* MgV$_{2}$Cl$_{6}$ [C2/m]: r²SCAN+U+rVV10 overall nucleus-to-nucleus thickness of the 2D sheet 2.78 Å, layer strain upon isolation from the bulk 0.0 %, interlayer spacing in the crystal 5.80 Å, min. interlayer contact length 3.68 Å
* RuNiCa2O6 (001) surface [C2/m, monoclinic], terminated by a half layer of Ni, with O beneath: r2SCAN azimuthally averaged tensile surface stress -1.0 N/m